Calculated properties

PtHoSb(210) surface (F4̄3m) by r2SCAN meta-GGA -> surface energy γ 1.35 J m⁻²
Pt₄Ni₃(0001) surface (R3) by r2SCAN meta-GGA -> surface energy γ 1.72 J m⁻²
Ru₂SrAs₂(001) surface (I4/mmm) by r2SCAN meta-GGA -> surface energy γ 0.73 J m⁻²
Ti₄N₅(130) surface (I4/m) by r²SCAN+rVV10 -> surface energy γ 1.54 J m⁻²
Ti₈RhAl₁₅O₄₀(101̄) surface (Cm) by r2SCAN meta-GGA -> surface energy γ 1.02 J m⁻²
Zr5PdSb3 (P63/mcm), (10-10) surface by r2SCAN meta-GGA -> surface energy γ 1.20 J m⁻²
Cu2SBr (I-42d), (110) surface by r²SCAN+rVV10 -> surface energy γ 0.52 J m⁻²
Ti2NbZn (Fm-3m), (110) surface by r2SCAN meta-GGA -> surface energy γ 1.98 J m⁻²